Simulation summary

ordered MgGe0.5Si0.5N2 in Pc, No. 7 | DFT (PBEsol) | formation energy -1.0 eV per atom
Zr5TiN6 in C2/m, No. 12, +3% uniaxial strain along [001] | DFT (PBEsol) | density of states within about 0.4 eV of the Fermi level 0.361 states/eV per atom | energy relative to the unstrained cell 10.96 meV/atom | uniaxial stress, positive in tension 10.47 GPa